CuO, (101)-oriented film, approximately 8 Å thick by r²SCAN → electronic density of states near the Fermi level (within about 0.2 eV) 0.678 states/eV per atom
θ-NTa, (11-20) surface, slab thickness = 4.4 Å by GGA-PBE → electronic density of states near the Fermi level (within about 0.2 eV) 1.048 states/eV per atom
TaNbMo3 (space group R3m), (11-20) surface, 4.5 Å film by revPBE → electronic density of states near the Fermi level (within about 0.2 eV) 1.279 states/eV per atom
BS<sub>3</sub>Sc (space group I-4m2), (100) surface, slab thickness = 5.1 Å by GGA-PBE → electronic density of states near the Fermi level (within about 0.2 eV) 0.199 states/eV per atom
MoN<sub>2</sub>Ti (space group P-3m1) by r²SCAN → electronic density of states near the Fermi level (within about 0.2 eV) 0.271 states/eV per atom, Fermi-surface average of v<sub>F</sub> 3.784 10⁵ m/s
CoCu (space group P2/m), (001) surface, slab thickness = 18.2 Å by WC → electronic density of states near the Fermi level (within about 0.2 eV) 0.867 states/eV per atom, spin polarization near E<sub>F</sub> -62.86 %, maximum site-projected spin moment 1.688 μB
NTi by GGA-PBEsol → electronic density of states near the Fermi level (within about 0.2 eV) 0.401 states/eV per atom, Fermi-surface average of v<sub>F</sub> 7.356 10⁵ m/s
NbCu (space group P63/mmc), (11-20) surface, 8.0 Å film by GGA-PBEsol → electronic density of states near the Fermi level (within about 0.2 eV) 0.753 states/eV per atom
Cu<sub>2</sub>Sb<sub>2</sub>Sr (space group P4/nmm), (110) surface, slab thickness = 6.8 Å by optB86b-vdW (remark: doubtful) → electronic density of states near the Fermi level (within about 0.2 eV) 0.433 states/eV per atom
TaNbAsP (space group Imm2), (010) surface, 5.1 Å film by rev-vdW-DF2 → electronic density of states near the Fermi level (within about 0.2 eV) 0.976 states/eV per atom
N<sub>3</sub>NbTi<sub>2</sub> (space group I4/mmm) by GGA-PBEsol → electronic density of states near the Fermi level (within about 0.2 eV) 0.418 states/eV per atom
Mo<sub>2</sub>W<sub>3</sub> (space group C2/m) by GGA-PBE → electronic density of states near the Fermi level (within about 0.2 eV) 0.535 states/eV per atom
bcc In, (110) surface, slab thickness = 5.4 Å by GGA-PBEsol → electronic density of states near the Fermi level (within about 0.2 eV) 0.652 states/eV per atom
HfSiV (space group P4/nmm), (100) surface, slab thickness = 7.2 Å by GGA-PBEsol → electronic density of states near the Fermi level (within about 0.2 eV) 0.927 states/eV per atom
SbSe<sub>3</sub> (space group P4/mmm), (100) surface, slab thickness = 11.6 Å by r²SCAN → electronic density of states near the Fermi level (within about 0.2 eV) 0.497 states/eV per atom
GeSiW, (001)-oriented film, t<sub>film</sub> ≈ 12 Å, surface ∥ parent {101}_tet by LDA → electronic density of states near the Fermi level (within about 0.2 eV) 0.433 states/eV per atom